Computed values

bare TiN(100), reaction Mo(MeCp)(CO)2(NO) → O* + C8H7MoNO2* (Mo(MeCp)(CO)2(NO) = dicarbonyl(methylcyclopentadienyl)(nitrosyl)molybdenum) at a full inhibitor layer of acetylacetone (enol) (bound by Hacac → C5H7O2* + ½ H2; 3.4 per nm²), less one molecule per cell,, 1.78 nm² cell, gas at 10 Pa by transition-state theory on rev-vdW-DF2//r2SCAN+rVV10 (remark: not checked against measurements; from a constrained structure, not a true saddle; the rate leaves out the wait in a deeper state, so may be far too fast; the top may be a constrained point on the way into the layer; with estimated vibrations) → log10 of the net rate per site in s⁻¹ at 150 °C, ignoring competing reactions -7.0, log10 of the net rate per site in s⁻¹ at 250 °C, ignoring competing reactions -6.2, log10 of the net rate per site in s⁻¹ at 350 °C, ignoring competing reactions -5.7
bare Cu(111), reaction HfCl4 → HfCl3* + Cl* at a full inhibitor layer of diethyl sulfide (bound by Et2S → C4H9S* + ½ H2; 2.7 per nm²), 1.48 nm² cell, gas at 10 Pa by transition-state theory on r2SCAN+rVV10 (remark: not checked against measurements; a higher saddle may lie on the way; the inhibitors move aside, over an unknown barrier; the product can fall back, so it assumes a further step that takes 1 s; with estimated vibrations) → log10 of the net rate per site in s⁻¹ at 150 °C, ignoring competing reactions -1.6, log10 of the net rate per site in s⁻¹ at 250 °C, ignoring competing reactions -3.4, log10 of the net rate per site in s⁻¹ at 350 °C, ignoring competing reactions -4.8
methylated a-SiO2 slab modeling SiOCH, bearing 2.8 Si-CH3 groups and 1.4 OH groups per nm², reaction O-H* + SiH(NMe2)3 → O-SiH(NMe2)2* + HNMe2 (SiH(NMe2)3 = tris(dimethylamino)silane), 1.45 nm² cell, gas at 10 Pa by transition-state theory on r2SCAN+rVV10 (remark: this method missed its lab check on sticking probabilities; a higher saddle may lie on the way; one patch of a glass that a learned potential made; the slab may have a lower form) → log10 of the net rate per site in s⁻¹ at 150 °C, ignoring competing reactions -0.5, log10 of the net rate per site in s⁻¹ at 250 °C, ignoring competing reactions -1.0, log10 of the net rate per site in s⁻¹ at 350 °C, ignoring competing reactions -1.3, log10 of the net rate per site in s⁻¹ at 450 °C, ignoring competing reactions -1.6
bare Ru(0001) surface, reaction BuNH2 → C4H10N* + H* (by N-H scission; BuNH2 = butylamine), 1.01 nm² cell, gas at 10 Pa by transition-state theory on optB88-vdW//r2SCAN+rVV10 (remark: r2SCAN+rVV10 missed its lab check on sticking probabilities; assumes that the H is carried off; with estimated vibrations) → log10 of the net rate per site in s⁻¹ at 150 °C, ignoring competing reactions -0.5, log10 of the net rate per site in s⁻¹ at 250 °C, ignoring competing reactions 2.0, log10 of the net rate per site in s⁻¹ at 350 °C, ignoring competing reactions 2.8, log10 of the net rate per site in s⁻¹ at 450 °C, ignoring competing reactions 2.3
amorphous Si3N4 with 4.3 NH2 and 4.3 NH per nm², reaction [C4H6O2]H* + RuO4 → [C4H6O2]ORuO2(OH)* at a full inhibitor layer of butanoic acid (bound by nPrCOOH + NH2* → C4H7O2* + NH3; 4.3 per nm²), 1.16 nm² cell, gas at 10 Pa by transition-state theory on rev-vdW-DF2//r2SCAN+rVV10 (remark: not checked against measurements; its edge-sharing tetrahedra may be unusually reactive; one patch of a glass that a learned potential made; the slab has a lower form; with estimated vibrations) → log10 of the net rate per site in s⁻¹ at 150 °C, ignoring competing reactions -6.6, log10 of the net rate per site in s⁻¹ at 250 °C, ignoring competing reactions -5.1, log10 of the net rate per site in s⁻¹ at 350 °C, ignoring competing reactions -4.3
bare Mo(110) surface, reaction [O]* + Mo(NMe2)4 → NMe2* + [O]Mo(NMe2)3 (Mo(NMe2)4 = tetrakis(dimethylamido)molybdenum) at a full inhibitor layer of acetic acid (bound by AcOH → C2H3O* + O* + ½ H2; 3.9 per nm²), 1.54 nm² cell, gas at 10 Pa by transition-state theory on optB88-vdW//r2SCAN+rVV10 (remark: not checked against measurements; from a constrained structure, not a true saddle; the adsorbed precursor is ionized, so this holds only at about one per cell; the true top may be higher; with estimated vibrations) → log10 of the net rate per site in s⁻¹ at 150 °C, ignoring competing reactions -8.6, log10 of the net rate per site in s⁻¹ at 250 °C, ignoring competing reactions -7.4, log10 of the net rate per site in s⁻¹ at 350 °C, ignoring competing reactions -7.1
amorphous Al2O3 film surface with an areal OH density of 7.2/nm², reaction [C4H4N]* + MoCl5 → Cl* + [C4H4N]MoCl4 at a full inhibitor layer of pyrrole (bound by pyrrole + OH* → C4H4N* + H2O; 2.7 per nm²), 1.11 nm² cell, gas at 10 Pa by transition-state theory on optB88-vdW//r2SCAN+rVV10 (remark: not checked against measurements; from a constrained structure, not a true saddle; one patch of a glass that a learned potential made; the slab has a lower form; with estimated vibrations) → log10 of the net rate per site in s⁻¹ at 250 °C, ignoring competing reactions -5.6, log10 of the net rate per site in s⁻¹ at 400 °C, ignoring competing reactions -4.9, log10 of the net rate per site in s⁻¹ at 550 °C, ignoring competing reactions -4.4
bare W(110) surface, reaction Mo(CO)6 → Mo(CO)5* + CO* at a full inhibitor layer of iodoethane (bound by EtI → C2H4* + I* + ½ H2; 2.7 per nm²), less one molecule per cell,, 1.48 nm² cell, gas at 10 Pa by transition-state theory on r2SCAN+rVV10 (remark: not checked against measurements; an upper limit; other bonds change too; the inhibitors move aside, over an unknown barrier; the reference layer relaxed to a lower form; with estimated vibrations) → log10 of the net rate per site in s⁻¹ at 150 °C, ignoring competing reactions 4.2, log10 of the net rate per site in s⁻¹ at 250 °C, ignoring competing reactions 4.2, log10 of the net rate per site in s⁻¹ at 350 °C, ignoring competing reactions 4.1
Cu2O(100) with 5.6 bridging OH per 100 Å² (model for the native oxide on copper), reaction C2H3O2* + H2 → AcOH + H* at a full inhibitor layer of acetic acid (bound by AcOH + OH* → C2H3O2* + H2O; 5.6 per nm²), 1.43 nm² cell, gas at 10 Pa by transition-state theory on optB88-vdW//r2SCAN+rVV10 (remark: r2SCAN+rVV10 missed its lab check on layers' densities and losses; a lower path may exist; the reference surface relaxed to a lower form) → log10 of the net rate per site in s⁻¹ at 150 °C, ignoring competing reactions -8.4, log10 of the net rate per site in s⁻¹ at 250 °C, ignoring competing reactions -6.3, log10 of the net rate per site in s⁻¹ at 350 °C, ignoring competing reactions -4.9, log10 of the net rate per site in s⁻¹ at 450 °C, ignoring competing reactions -3.9
amorphous HfO2 film surface with an areal OH density of 6.7/nm², reaction [C4H9S]* + MoCl5 → Cl* + [C4H9S]MoCl4 at a full inhibitor layer of butanethiol (bound by BuSH + OH* → C4H9S* + H2O; 3.3 per nm²), 1.19 nm² cell, gas at 10 Pa by transition-state theory on r2SCAN+rVV10 (remark: not checked against measurements; an unconfirmed saddle; in the adsorbed product the ligand only bridges to the surface; one patch of a glass that a learned potential made; the separated products may be too high; with estimated vibrations) → log10 of the net rate per site in s⁻¹ at 250 °C, ignoring competing reactions 4.1, log10 of the net rate per site in s⁻¹ at 400 °C, ignoring competing reactions 4.1, log10 of the net rate per site in s⁻¹ at 550 °C, ignoring competing reactions 4.0
amorphous RuO2 film on Ru(0001) bearing 3.8 OH/nm² (model of the native oxide on Ru), reaction O-H* + Hf(NMe2)4 → O-Hf(NMe2)3* + HNMe2 (Hf(NMe2)4 = tetrakis(dimethylamido)hafnium), 1.57 nm² cell, gas at 10 Pa by transition-state theory on rev-vdW-DF2//r2SCAN+rVV10 (remark: this method missed its lab check on sticking probabilities; a structure isn't fully relaxed; includes a change of the surface's moments; includes a rearrangement of the surface; its electronic state is in doubt; one patch of a glass that a learned potential made) → log10 of the net rate per site in s⁻¹ at 150 °C, ignoring competing reactions 4.1, log10 of the net rate per site in s⁻¹ at 250 °C, ignoring competing reactions 4.1, log10 of the net rate per site in s⁻¹ at 350 °C, ignoring competing reactions 4.0, log10 of the net rate per site in s⁻¹ at 450 °C, ignoring competing reactions 4.0